## bare Ru(0001) slab, surface Ru atom (bonded to H and 9 Ru, and to Cl of the adsorbate; 0.1 Å above the adsorbate-free surface's top heavy atom) beside the adsorbed product of the step SiH2Cl* → SiH2* + Cl* (earlier: SiH2Cl2 dissociates at its bond to Cl), surface coverage 0.99 nm⁻²
PBEsol ΔSCF on r2SCAN+rVV10 geometries results
remark: its lab check passed, but had no case like this; two H had left the Si atom beforehand, which the equation doesn't show; the product may have lower forms
core-level Ru 3d5/2 binding energy (from the Fermi level, calibrated to one measured line): 279.83 eV
core-level Ru 3d5/2 binding-energy shift (relative to the substrate's own line): -0.17 eV